Simulation summary

## Zr₃RuZn₂ (#164)
PBEsol results
elastic constant C44: 36.93 GPa
Poisson's ratio (Hill average): 0.368
longitudinal speed of sound in a polycrystal: 4.930 km/s
transverse speed of sound in a polycrystal: 2.254 km/s
elastic Debye temperature: 291.1 K

## Ga₄AlP₃As₂ (#160)
MACE-MPA-0 (machine-learned potential) results
elastic constant C44: 36.63 GPa
Poisson's ratio (Hill average): 0.281
Vickers hardness (empirical estimate): 6.184 GPa
longitudinal speed of sound in a polycrystal: 5.680 km/s
transverse speed of sound in a polycrystal: 3.137 km/s
elastic Debye temperature: 372.0 K

## NiAu₂ (#139)
MACE-MPA-0 (machine-learned potential) results
elastic constant C44: 53.39 GPa
Poisson's ratio (Hill average): 0.388
longitudinal speed of sound in a polycrystal: 3.433 km/s
transverse speed of sound in a polycrystal: 1.468 km/s
elastic Debye temperature: 197.3 K

## ScFe₄Ga₄Al₄ (#139)
PET-OMat-S (machine-learned potential) results
elastic constant C44: 62.75 GPa
Poisson's ratio (Hill average): 0.250

## NiBiO4 (I41md)
CHGNet 0.3.0 (machine-learned potential) results
elastic constant C44: 28.10 GPa
Poisson's ratio (Hill average): 0.363
longitudinal speed of sound in a polycrystal: 4.150 km/s
transverse speed of sound in a polycrystal: 1.926 km/s
elastic Debye temperature: 279.2 K

## SrCuP (#187)
PET-OMat-S (machine-learned potential) results
elastic constant C44: 34.96 GPa
Poisson's ratio (Hill average): 0.194
longitudinal speed of sound in a polycrystal: 5.143 km/s
transverse speed of sound in a polycrystal: 3.168 km/s
elastic Debye temperature: 377.1 K

## TiCo₅Al₄ (#123)
r²SCAN results
remark: doubtful
elastic constant C44: 139.1 GPa
Poisson's ratio (Hill average): 0.251
longitudinal speed of sound in a polycrystal: 7.067 km/s
transverse speed of sound in a polycrystal: 4.077 km/s
elastic Debye temperature: 593.0 K

## Cs₂PbF₆ (#164)
PET-MAD-S 1.6 (machine-learned potential) results
elastic constant C44: 14.18 GPa
Poisson's ratio (Hill average): 0.268
longitudinal speed of sound in a polycrystal: 2.617 km/s
transverse speed of sound in a polycrystal: 1.473 km/s
elastic Debye temperature: 180.2 K

## Ta₂MoGa (#123)
PET-MAD-S 1.6 (machine-learned potential) results
elastic constant C44: 61.59 GPa
Poisson's ratio (Hill average): 0.327
longitudinal speed of sound in a polycrystal: 4.358 km/s
transverse speed of sound in a polycrystal: 2.210 km/s
elastic Debye temperature: 289.9 K

## Ba₂Ca₂P₂O (#139)
PBEsol results
elastic constant C44: 23.81 GPa
highest zone-centre vibration of the computed cell: 364.5 cm⁻¹
Poisson's ratio (Hill average): 0.234
longitudinal speed of sound in a polycrystal: 4.916 km/s
transverse speed of sound in a polycrystal: 2.898 km/s
elastic Debye temperature: 327.2 K

## Nb₃MoCo₈ (#156)
PET-OMat-S (machine-learned potential) results
elastic constant C44: 75.99 GPa
Poisson's ratio (Hill average): 0.293

## Ca₃CuIn₃Si₂ (#189)
PET-OMat-S (machine-learned potential) results
elastic constant C44: 41.94 GPa
Poisson's ratio (Hill average): 0.211
longitudinal speed of sound in a polycrystal: 4.599 km/s
transverse speed of sound in a polycrystal: 2.782 km/s
elastic Debye temperature: 322.8 K